Simulation summary

formula & case & functional & remark & result \\
\hline
gaseous NiH(acac) & name: (acetylacetonato)hydridonickel & G0W0@ωB97X-D3(BJ)//ωB97X-D3(BJ) & not checked against measurements & binding energy of the occupied level numbered 19 from the HOMO, degenerate sets counted once 13.4 eV; binding energy of the occupied level numbered 20 from the HOMO, degenerate sets counted once 14.0 eV; binding energy of the occupied level numbered 21 from the HOMO, degenerate sets counted once 14.0 eV; binding energy of the occupied level numbered 22 from the HOMO, degenerate sets counted once 14.3 eV; binding energy of the occupied level numbered 23 from the HOMO, degenerate sets counted once 14.4 eV; binding energy of the occupied level numbered 24 from the HOMO, degenerate sets counted once 14.5 eV \\
gaseous Pd(NH2)(acac) & name: (acetylacetonato)(amido)palladium & G0W0@ωB97X-D3(BJ)//ωB97X-D3(BJ) & not checked against measurements & binding energy of the occupied level numbered 19 from the HOMO, degenerate sets counted once 22.7 eV; binding energy of the occupied level numbered 20 from the HOMO, degenerate sets counted once 24.0 eV; binding energy of the occupied level numbered 21 from the HOMO, degenerate sets counted once 24.7 eV; binding energy of the occupied level numbered 22 from the HOMO, degenerate sets counted once 25.4 eV; binding energy of the occupied level numbered 23 from the HOMO, degenerate sets counted once 31.6 eV \\
gaseous MoCpCl(CO) & name: carbonylchloro(cyclopentadienyl)molybdenum & G0W0@ωB97X-D3(BJ)//ωB97X-D3(BJ) & not checked against measurements & binding energy of the occupied level numbered 19 from the HOMO, degenerate sets counted once 23.5 eV; binding energy of the occupied level numbered 20 from the HOMO, degenerate sets counted once 27.8 eV; binding energy of the occupied level numbered 21 from the HOMO, degenerate sets counted once 34.0 eV \\